According to RPBE, a (0001)-oriented Ba2Ni2Zn surface (R-3m) has an adsorption energy of atomic hydrogen at the GGA-RPBE level of -0.42 eV, an adsorption energy of atomic sulfur at the GGA-RPBE level of -2.44 eV and a ΔE_H* − ΔE_S* (RPBE) of 2.01 eV.
At the RPBE level, the (0001) surface of rhombohedral Sb2Se3 (R-3m) shows an adsorption energy of atomic hydrogen at the GGA-RPBE level of 1.19 eV.